First-principles data

* InGaAlN<sub>3</sub> in Cm, monoclinic: DFT-PBEsol electron effective mass 0.16 m_e
* Li<sub>9</sub>BiSb<sub>2</sub> in Immm, orthorhombic: DFT-PBE (remark: doubtful) electron effective mass 0.34 m_e
* O1-NiO2 in P-3m1, sheet, 4 layers: PBE+D3(BJ) electron effective mass 0.83 m_e
* WSSe in P3m1, trigonal, nanosheet, thickness 1 layer: PBE+D3(BJ) (remark: doubtful) electron effective mass 0.64 m_e
* ScInN2 in P2/m: DFT-r2SCAN electron effective mass 0.52 m_e
* Cu<sub>3</sub>AgCl<sub>4</sub> in P-43m, cubic: DFT (LDA) (remark: doubtful: the gap is so narrow that the bands may be inverted) electron effective mass 0.15 m_e
* W3S5Te in Cm, sheet, 1 layer: PBE+D3(BJ) (remark: doubtful) electron effective mass 0.73 m_e
* HfGeZrTiO8 in Pm: DFT-r2SCAN electron effective mass 1.00 m_e
* BeCd<sub>2</sub>SSe<sub>2</sub> in Imm2, orthorhombic: DFT-PBEsol electron effective mass 0.13 m_e
* diantimony triselenide (Sb<sub>2</sub>Se<sub>3</sub>) in Pnma, orthorhombic, nanosheet, 2 layers thick: RPBE+D3 electron effective mass 0.20 m_e
* ordered Mg<sub>0.75</sub>Zn<sub>0.25</sub>SiN<sub>2</sub> in P1, triclinic: DFT-PBE electron effective mass 0.35 m_e
* ordered Mo<sub>0.5</sub>W<sub>0.5</sub>Se<sub>1.5</sub>Te<sub>0.5</sub>, nanosheet: DFT-r2SCAN electron effective mass 0.44 m_e
* Ga2AlSbAs2 in C2: DFT-PBEsol electron effective mass 0.04 m_e
* ordered Sc<sub>0.6</sub>Al<sub>0.2</sub>Ga<sub>0.2</sub>N in Imm2, orthorhombic: DFT-PBE (remark: doubtful) electron effective mass 0.36 m_e
* AlCl3 in C2/m, sheet, 2 layers: PBE+D3(BJ) (remark: doubtful) electron effective mass 1.29 m_e
* ordered AlAs<sub>0.25</sub>P<sub>0.5</sub>Sb<sub>0.25</sub> in Amm2, orthorhombic: DFT-PBE electron effective mass 0.28 m_e
* ordered YSc<sub>0.5</sub>Al<sub>0.25</sub>In<sub>0.25</sub>N<sub>2</sub> in P1, triclinic: rev-vdW-DF2 electron effective mass 0.42 m_e
* CdAlCrS<sub>4</sub> in Imma, orthorhombic: DFT-PBE electron effective mass 0.41 m_e
* Zr<sub>3</sub>GeSi<sub>2</sub>N<sub>8</sub> in Pm, monoclinic: DFT-PBEsol electron effective mass 0.45 m_e
* beta-quartz GeO2 in P6222: DFT-r2SCAN electron effective mass 0.39 m_e
* K<sub>2</sub>Na<sub>5</sub>AgSe<sub>4</sub> in Cm, monoclinic: PBE+D3 electron effective mass 0.19 m_e
* ordered Cs<sub>2.5</sub>K<sub>0.5</sub>TeH in I4/mmm, tetragonal: PBE+D3(BJ) electron effective mass 0.41 m_e
* CsKAgInCl6 in F-43m: DFT (LDA) electron effective mass 0.25 m_e
* ordered GeSb<sub>2</sub>Se<sub>1.5</sub>Te<sub>2.5</sub> in Cm, monoclinic: rev-vdW-DF2 (remark: doubtful) electron effective mass 0.14 m_e
* paraelectric lithium metaniobate: RPBE electron effective mass 0.58 m_e
* PbGe2Si9C12 in P3m1: PW91 electron effective mass 0.45 m_e
* Cu<sub>3</sub>Al<sub>2</sub>InO<sub>6</sub> in C2/m, monoclinic: DFT-r2SCAN electron effective mass 0.61 m_e
* Cd<sub>3</sub>F<sub>2</sub>Cl<sub>4</sub> in I4/mmm, tetragonal: PBE+D3 electron effective mass 0.33 m_e
* ordered Hf<sub>0.6</sub>Zr<sub>0.4</sub>S<sub>1.8</sub>Se<sub>0.2</sub> in Cm, monoclinic: DFT (LDA) (remark: doubtful) electron effective mass 0.62 m_e
* chromium(III) oxide chloride (CrOCl) in Pmmn, orthorhombic: rev-vdW-DF2 electron effective mass 1.28 m_e
* InAlO<sub>3</sub> in Cm, monoclinic: revPBE electron effective mass 0.25 m_e
* Sc2AlInN4 in Pmm2: DFT-PBE electron effective mass 0.54 m_e